First-principles data

[r²SCAN, with independent particles] Li₃Zn₂Sn₄ in P6₃/mmc, no. 194: film k at 193 nm = 2.01, index of refraction of the film at 193 nm = 0.53
[r²SCAN with the gap of HSE06, with independent particles] Ba₇Ti₂Nb₄O₂₁ in R3̄m, no. 166: film k at 193 nm = 1.33, index of refraction of the film at 193 nm = 2.33
[r²SCAN, with independent particles] In₃GaBi₄ in P4̄3m, no. 215: film k at 193 nm = 1.98, index of refraction of the film at 193 nm = 0.63
[r²SCAN, with independent particles] Pd₃PtAl₃Si in R3, no. 146: film k at 193 nm = 1.80, index of refraction of the film at 193 nm = 1.97, layer thickness d (OD = 3, λ = 193 nm) = 59 nm
[r²SCAN, with independent particles] TbMgIn in P6̄2m, no. 189: film k at 193 nm = 2.06, index of refraction of the film at 193 nm = 0.85
[r²SCAN, with independent particles] CaGdHg₂ in Fm3̄m, no. 225: film k at 193 nm = 1.55, index of refraction of the film at 193 nm = 0.96, layer thickness d (OD = 3, λ = 193 nm) = 73 nm
[r²SCAN, with independent particles] Nd₂Co₂Al in Immm, no. 71: film k at 193 nm = 1.73, index of refraction of the film at 193 nm = 1.19
[r²SCAN+rVV10, with independent particles] Zr₃AsTe₃ in R3m, no. 160: film k at 193 nm = 1.87, index of refraction of the film at 193 nm = 1.79, layer thickness d (OD = 3, λ = 193 nm) = 57 nm
[r²SCAN, with independent particles] Ti₆N in P3̄1m, no. 162: film k at 193 nm = 2.03, index of refraction of the film at 193 nm = 1.26
[r²SCAN with the gap of HSE06, with independent particles] Na₂GeO₃ in Cmc2₁, no. 36: film k at 193 nm = 0.26, index of refraction of the film at 193 nm = 1.87
[r²SCAN, with independent particles] Mn₃Pt₇ in C2/m, no. 12: film k at 193 nm = 1.69, index of refraction of the film at 193 nm = 1.38
[r²SCAN+U with the gap of HSE06, with independent particles] allochalcoselite (PbCu₆O₂(SeO₃)₂Cl₅): film k at 193 nm = 0.55, index of refraction of the film at 193 nm = 2.24